{"compound": "B2AsP", "space_group": "R3m", "method": "r²SCAN+rVV10", "bulk elastic modulus [GPa]": 157}
{"compound": "Mn4Rh6CuAuIn4", "space_group": "P21", "system": "(001) surface", "method": "DFT (r2SCAN)", "work function [eV]": 4.6}
{"compound": "(011)-oriented K6Sn2SiS9 surface", "space_group": "Pnma", "method": "DFT (r2SCAN)", "E_surf [J/m²]": 0.2}
{"compound": "Au3Ti6N4", "space_group": "P-31m", "system": "no spin", "method": "DFT (r2SCAN)", "crystal density [g/cm3]": 9.48, "cohesive energy E_c [eV atom⁻¹]": 5.78, "density of states at the Fermi level [per eV per atom]": 0.64}
{"compound": "RbTaMoO6", "space_group": "Ima2", "method": "DFT (r2SCAN)", "self-trapping energy of the electron polaron [eV]": 0.93, "self-trapped electron level depth [eV]": 1.96, "self-trapping energy E_ST of an electron polaron on a metal or metalloid atom [eV]": 0.93}
{"compound": "InTe2Se", "space_group": "P21/m", "method": "r²SCAN+rVV10", "average volume per atom [A^3/atom]": 30}
{"compound": "NaSbN2", "space_group": "Pna21", "method": "r²SCAN+rVV10", "bulk elastic modulus [GPa]": 74}
{"compound": "Ca2La2Mn2O9", "space_group": "P321", "method": "hybrid DFT (HSE06)", "calculated energy band gap [eV]": 4.2}
{"compound": "TaNbC", "space_group": "Pnma", "method": "DFT (r2SCAN)", "crystal density [g/cm3]": 11.37, "E_compound − E_competing phases [meV per atom]": -10, "cohesive energy E_c [eV atom⁻¹]": 7.99, "density of states at the Fermi level [per eV per atom]": 0.19}
{"compound": "(110)-oriented ZrPb2 surface", "space_group": "I4/mcm", "method": "DFT (r2SCAN)", "work function [eV]": 4.1}
{"compound": "MnHAsO3", "space_group": "P-31m", "method": "r²SCAN+U+rVV10", "formation energy [eV atom⁻¹]": -1.5}
{"compound": "BaCaFeCu3As4", "space_group": "Cmmm", "method": "DFT (r2SCAN)", "surface energy for the energetically favored orientation and termination [J/m²]": 0.45}
{"compound": "(101)-oriented CsInO2 surface", "space_group": "I-42d", "method": "DFT (r2SCAN)", "ionization potential [eV]": 3.5}
{"compound": "BaV8O21", "space_group": "P-1", "method": "DFT (r2SCAN)", "crystal density [g/cm3]": 3.67, "E_compound − E_competing phases [meV per atom]": 9, "cohesive energy E_c [eV atom⁻¹]": 5.88}
{"compound": "K3Nb2O6F", "space_group": "I4/mmm", "method": "the study of doping limits (r²SCAN, against HSE06's band edges)", "p-type dopability limit above the valence band edge [eV]": 1.07}
{"compound": "Rb2CuAs", "space_group": "Cmcm", "method": "r²SCAN+rVV10", "G [GPa]": 9, "modulus of elasticity in tension [GPa]": 23}
{"compound": "AcCu8In7O16", "space_group": "C2/m", "system": "(24-1) surface", "method": "DFT (r2SCAN)", "ionization potential [eV]": 4.7}
{"compound": "ordered Ba0.5Ca0.5TiO3", "space_group": "R3", "system": "ion: H, by: interstitial, directions: 3", "method": "a learned potential (on structures that it relaxed and DFT didn't)", "3D migration barrier of interstitial H (machine-learning potential) [eV]": 0.41}
{"compound": "(11-21)-oriented Ti2AlB6 surface", "space_group": "P6/mmm", "system": "slab: large", "method": "the study of adsorption in BEEF-vdW (on RPBE's structures)", "BEEF-vdW ensemble uncertainty in the Cl adsorption energy [eV]": 0.12, "BEEF-vdW ensemble spread in ΔE_ads(OH) [eV]": 0.18, "BEEF-vdW ensemble uncertainty in the adsorption energy difference between Cl and OH [eV]": 0.10}
{"compound": "(10-1)-oriented CoAl3O6 surface", "space_group": "P2", "system": "no spin", "method": "DFT (r2SCAN)", "E_surf [J/m²]": 2.0}
{"compound": "(103)-oriented LaDyO2Cl2 surface", "space_group": "P4/nmm", "method": "r²SCAN+rVV10", "E_surf [J/m²]": 0.9}
{"compound": "RaIrAl4", "space_group": "Pmma", "method": "DFT (r2SCAN)", "crystal density [g/cm3]": 6.43, "E_compound − E_competing phases [meV per atom]": 37, "cohesive energy E_c [eV atom⁻¹]": 4.36, "density of states at the Fermi level [per eV per atom]": 0.36}
{"compound": "LiHf3N4", "space_group": "R-3m", "method": "DFT (r2SCAN)", "G [GPa]": 106, "modulus of elasticity in tension [GPa]": 262}
{"compound": "antimony sulfobromide", "space_group": "Pnma", "method": "an optimally tuned hybrid with spin-orbit coupling", "calculated energy band gap [eV]": 2.4, "measured": "optical gap 2.2 eV (approximate, light absorption)"}
{"compound": "normal spinel magnesium indium sulfide", "method": "hybrid DFT (HSE06)", "calculated direct band gap [eV]": 2.75, "calculated energy gap including spin-orbit interaction [eV]": 2.73}
{"compound": "Zr2Si", "space_group": "I4/mcm", "system": "(103) surface", "method": "r²SCAN+rVV10", "work function [eV]": 3.7}
{"compound": "AgMn4Se8", "space_group": "F-43m", "method": "DFT (r2SCAN)", "average volume per atom [A^3/atom]": 22}
{"compound": "Tl7Sc9O24", "space_group": "R-3", "method": "DFT (r2SCAN)", "crystal density [g/cm3]": 6.98, "cohesive energy E_c [eV atom⁻¹]": 5.41}
{"compound": "Ta2FeAl3", "space_group": "P63/mmc", "method": "DFT (r2SCAN)", "average volume per atom [A^3/atom]": 15}
{"compound": "δ-lithium aluminum oxide", "system": "O monovacancy", "method": "the study of a defect in HSE06 (on r²SCAN's structures)", "donor level below the CBM (HSE06) [eV]": 4.02, "defect acceptor charge transition level (CTL) relative to E_V from the HSE06 hybrid functional [eV]": 7.68, "min(E_T − E_V, E_C − E_T) for the deepest defect level in HSE06 [eV]": 4.02}
{"compound": "MgMn2O3", "space_group": "P-3m1", "method": "r²SCAN+U", "formation energy [eV atom⁻¹]": -2.3}
{"compound": "distrontium iridium tetroxide", "space_group": "P-62m", "method": "DFT (r2SCAN)", "crystal density [g/cm3]": 7.55, "E_compound − E_competing phases [meV per atom]": 75, "cohesive energy E_c [eV atom⁻¹]": 5.28}